Crystal; Symmetry; Functional; Result
YCu₂As₂O₄Te₂; C2/m; r2SCAN; Te 5p PDOS at E_F (states/eV/Te atom) 0.61
LaYMn₂Si₂C; Cm; r2SCAN; B_0 91 GPa
intermetallic HfTiMoAu; P4mm; r2SCAN; density of states at the Fermi level 0.75 per eV per atom
La5PdTe4; I4/mmm; r²SCAN+rVV10; "average net Bader charge per La atom 1.49 e; average net Bader charge per Pd atom -1.74 e; average net Bader charge per Te atom -1.43 e"
SrRuCuGe₂ (strontium ruthenium copper germanide); I4̄m2; r2SCAN; "σ_abs/V for a small spherical nanoparticle in water at λ = 400–700 nm 19 μm²/μm³; σ_abs/V for a small spherical nanoparticle in water at λ = 700–1350 nm 8.7 μm²/μm³"
LiAl(PO4)F; P-1; r2SCAN; "principal EFG component V_zz at the Li site -0.132 ×10²¹ V/m²; lithium electric field gradient (EFG) asymmetry parameter 0.92; abs(C_Q) for Li 0.128 MHz; max. NQR freq. (Li) 0.072 MHz; principal EFG component V_zz at the P site -0.56 ×10²¹ V/m²; phosphorus electric field gradient (EFG) asymmetry parameter 0.90"
intermetallic Sc₈IrZn₂; C2/m; r2SCAN; "C44 52.0 GPa; C55 14.0 GPa; C66 49.4 GPa; C15 -3.1 GPa; C25 1.6 GPa; C35 -0.7 GPa"
C8H8Cl2CuN4O8; C2/c; r²SCAN+rVV10; "valence band DOS mass 10 m₀; effective density of states in the valence band at 300 K 8.2e+20 cm⁻³; E(VB) − E(VB−1) in the spin channel of the valence-band maximum 0.21 eV"
CeHBr; R3̄m; r²SCAN+rVV10; "electron occupation of the 5d subshell per cerium atom 1.9; cerium 5d band centre (filled states only, Fermi level at zero) -3.66 eV; electron occupation of the 4f subshell per cerium atom 1.2; cerium 4f band centre (filled states only, Fermi level at zero) -0.86 eV; electron occupation of the 1s subshell per hydrogen atom 1.1; hydrogen 1s band centre (filled states only, Fermi level at zero) -5.08 eV"
intermetallic La₂Rh₃Sn₅; Cmc2₁; r2SCAN; "nearest-neighbour bond length d(Rh–Sn) 2.65 Å; nearest-neighbour bond length d(La–Rh) 2.81 Å; nearest-neighbour bond length d(La–Sn) 3.25 Å"
ordered CaZn₂Sn₀.₅Ge₁.₅; P4̄m2; r2SCAN; "imaginary part of the interband dielectric function at 3 eV 25; imaginary part of the interband dielectric function at 5 eV 5.9"
intermetallic Cu₂AgAu₃; P4/mmm; r2SCAN; atomic volume 15.5 Å³ per atom
PuPoO4; I41/amd; r²SCAN+U; "principal EFG component V_zz at the Po site -3.05 ×10²¹ V/m²; polonium electric field gradient (EFG) asymmetry parameter 0.61; principal EFG component V_zz at the O site -3.68 ×10²¹ V/m²; oxygen electric field gradient (EFG) asymmetry parameter 0.99; abs(C_Q) for O 2.28 MHz; max. NQR freq. (O) 0.603 MHz"
Bi₂Cu₅B₄O₁₄; P1̄; r2SCAN; "abs(m_spin) on Cu (SOC) 0.66 Bohr magnetons; total spin mag. moment incl. SO coupling 1.00 μB per formula unit"
Y₃SbAs₂; P3̄m1; r²SCAN+rVV10; "nearest-neighbour bond length d(Y–As) 2.91 Å; nearest-neighbour bond length d(Y–Sb) 3.06 Å"
Ag₂MgSiS₄; I4̄; r2SCAN; "nearest-neighbour bond length d(Si–S) 2.14 Å; nearest-neighbour bond length d(Mg–S) 2.44 Å; nearest-neighbour bond length d(Ag–S) 2.54 Å"
Ti₂NbAuC (titanium niobium gold carbide); P4/mmm; r2SCAN; "intensity reflection coefficient at 450 nm 52 %; intensity reflection coefficient at 550 nm 54 %; intensity reflection coefficient at 633 nm 54 %; intensity reflection coefficient at 650 nm 53 %"
C₁₇H₁₈O₄S; P2₁; r²SCAN+rVV10; atomic volume 9.2 Å³ per atom
intermetallic TiRh₆Al₅; Cmmm; r2SCAN; "σ_abs/V for a small spherical nanoparticle in water at λ = 400–700 nm 11 μm²/μm³; σ_abs/V for a small spherical nanoparticle in water at λ = 700–1350 nm 6.8 μm²/μm³"
PbTiO₃ (lead(II) titanate); P2₁/c; r2SCAN; "nearest-neighbour bond length d(Ti–O) 1.85 Å; nearest-neighbour bond length d(Pb–O) 2.37 Å"
Sn₃Se₂S₂; C2/m; r²SCAN+rVV10; "Bader volume averaged over Sn sites 24.7 Å³; Bader volume averaged over Se sites 32.9 Å³; Bader volume averaged over S sites 25.8 Å³"
KPaVO₅ (potassium protactinium vanadium oxide); C2/c; HSE06; "computed minimum direct band gap 2.46 eV; computed SOC-corrected band gap 2.30 eV"
MgH₂F₆; C2/c; r2SCAN; "abs(C_Q) for H 0.118 MHz; max. NQR freq. (H) 0.089 MHz"
Ca₂Mn₉O₁₃ (calcium manganese oxide); P1̄; r²SCAN+U; net magnetic moment μ 0.00 μB per atom
Remeika phase Sm₃Rh₄Sn₁₃; -; r2SCAN; "CIE L* 81; a* 0.00; CIELAB b* -2; C*_ab 2"
Rb₂CuAuO₄ (rubidium copper gold oxide); Amm2; r2SCAN; "hole mass along the a-axis 0.91 m₀; m_h* along c 19 m₀; b-axis hole mass m_h,b 19 m₀"
intermetallic V₁₄MoAl; Cmmm; r2SCAN; "average net Bader charge per V atom 0.10 e; average net Bader charge per Mo atom -1.09 e; average net Bader charge per Al atom -0.29 e"
KCoS₂ (potassium cobalt sulfide); P3̄m1; r2SCAN; "m_h* (ab plane) 2.3 m₀; m_h* along c 4.2 m₀"
NbNi₃Si₂ (niobium nickel silicide); C2/m; r2SCAN; atomic volume 12.4 Å³ per atom
Li₄Np₃Se₈ (lithium neptunium selenide); R3̄m; r²SCAN+rVV10; abs(m_spin) on Np (SOC) 2.86 Bohr magnetons
Ag₂O (disilver oxide); Cmcm; r2SCAN; "density of states effective mass for electrons 1.7 m₀; effective density of states for electrons at T = 300 K 5.7e+19 cm⁻³; energy separation to the next conduction band 0.81 eV; effective mass (holes) 1.0 m₀; valence band DOS mass 2.2 m₀; effective density of states in the valence band at 300 K 8.1e+19 cm⁻³"
Ba6Ga2Bi; Immm; r2SCAN; atomic volume 44.3 Å³ per atom